An O atom (of a hydroxyl; neighbours Zn at 1.95 Å (which has 4 O), Zn at 2.17 Å (4 O), In at 2.27 Å (6 O); H at 0.972 Å; 0.97 Å from the defect) at interstitial H (charge -1; as a hydroxyl; nearest metals Zn at 2.3 Å, In at 2.4 Å, Zn at 2.4 Å, Zn at 2.5 Å and Zn at 2.8 Å) in amorphous form of InGaZnO4 was studied in HSE06 on r2SCAN geometries (remark: such values missed their lab check; a learned potential made the glass; it may ionize in a larger cell; metals trap two of the electrons, and in HSE06 such forms are almost never as stable as charge +1; includes a lasting rearrangement of the glass), where its nuclear quadrupole coupling constant C_Q of ¹⁷O equals -5.31 MHz and its EFG asymmetry parameter η equals 0.37.